DFT results

r2SCAN run on lanthanum hafnium oxynitride (LaHfO2N) (I2_12_12_1, #24) finished: Bader partial charge averaged over La sites = 2.05 e, Bader partial charge averaged over Hf sites = 2.55 e, Bader partial charge averaged over O sites = -1.41 e, Bader partial charge averaged over N sites = -1.78 e
r2SCAN+rVV10 run on C26H36Al2Cl6N2 (P-1, #2) finished: Bader partial charge averaged over N sites = -1.44 e, Bader partial charge averaged over H sites = 0.03 e, Bader partial charge averaged over Al sites = 2.47 e, Bader partial charge averaged over C sites = 0.07 e, Bader partial charge averaged over Cl sites = -0.82 e
r2SCAN+rVV10 run on C11H12NO5P (P2_1, #4) finished: Bader partial charge averaged over C sites = 0.41 e, Bader partial charge averaged over H sites = 0.07 e, Bader partial charge averaged over P sites = 2.36 e, Bader partial charge averaged over O sites = -1.28 e, Bader partial charge averaged over N sites = -1.28 e
r2SCAN run on Na3Tl3CoO8 (R-3m, #166) finished: Bader partial charge averaged over Na sites = 0.88 e, Bader partial charge averaged over Tl sites = 1.51 e, Bader partial charge averaged over Co sites = 1.66 e, Bader partial charge averaged over O sites = -1.10 e
r2SCAN run on EuAm3V4O16 (P-4m2, #115) finished: Bader partial charge averaged over Eu sites = 2.05 e, Bader partial charge averaged over Am sites = 2.27 e, Bader partial charge averaged over V sites = 2.26 e, Bader partial charge averaged over O sites = -1.12 e
r2SCAN+rVV10 run on KIn2AcBr6 (R3, #146) finished: Bader partial charge averaged over K sites = 0.85 e, Bader partial charge averaged over In sites = 0.73 e, Bader partial charge averaged over Ac sites = 2.16 e, Bader partial charge averaged over Br sites = -0.75 e
r2SCAN+rVV10 run on Y8Ge3Te5 (R-3m, #166) finished: Bader partial charge averaged over Y sites = 1.72 e, Bader partial charge averaged over Ge sites = -2.16 e, Bader partial charge averaged over Te sites = -1.45 e
r2SCAN run on YPdZn (P-62m) finished: Bader partial charge averaged over Y sites = 1.68 e, Bader partial charge averaged over Pd sites = -1.46 e, Bader partial charge averaged over Zn sites = -0.22 e